First-principles data

We ran HSEsol on a neutral vacancy on the Zr sublattice (v$_{Zr}$) in Hf$_3$Zr$_3$VBi$_2$ (space group #157) (simulation box of 27 atoms) (remark: doubtful: the average over energy may be far from the value at the Fermi level itself, and can even change the other way) and found that its density of states within about 0.4 eV of the Fermi energy is 0.553 states/eV per atom. When neutral antisite Au on the Zn sublattice (Au$_{Zn}$) (site 3 of 3) in Y$_2$Au$_4$Zn$_5$ (space group #69) (simulation box of 33 atoms) is calculated with DFT (r2SCAN), the density of states within about 0.4 eV of the Fermi energy is 0.353 states/eV per atom. We ran DFT (PBEsol) on In on a lattice site (In$_{Ag}$) in silver (Ag) (space group #225) (sublattice concentration 1/27) (remark: doubtful) and found that its density of states within about 0.4 eV of the Fermi energy is 0.309 states/eV per atom. We ran HSEsol on a neutral Pt vacancy (site 1 of 4) in Pt4NiCuAl9 (space group Cm) (45-atom cell) and found that its density of states within about 0.4 eV of the Fermi energy is 0.349 states/eV per atom. When CrPtNi$_6$ (space group #69) is calculated with DFT (r2SCAN), the density of states within about 0.4 eV of the Fermi energy is 1.192 states/eV per atom, the spin polarization P close to the Fermi level is -21.64 % and the highest spin moment of any atom is 3.001 μB. When MoCr$_4$Pt (space group #216) is calculated with hybrid DFT (HSE06), the density of states within about 0.4 eV of the Fermi energy is 0.740 states/eV per atom. When Cd incorporated on the Cu sublattice (Cd$_{Cu}$) in Sc$_4$AgCu$_2$Zn (space group #166) (sublattice concentration 1/8) is calculated with DFT (r2SCAN), the density of states within about 0.4 eV of the Fermi energy is 0.750 states/eV per atom. When a neutral Mo vacancy (site 1 of 2) in VMo2TaS8 (space group Pmm2) (24-atom cell) is calculated with DFT (PBEsol), the density of states within about 0.4 eV of the Fermi energy is 0.526 states/eV per atom, the total spin moment per cell is 0.000 μB and the highest spin moment of any atom is 0.000 μB.